DFT results

| Compound | Space group | Theory | ΔH_f [eV per atom] |
|---|---|---|---|
| Nb2CrB6 | P6/mmm | MACE-MPA-0 (machine-learned potential) | -0.56 |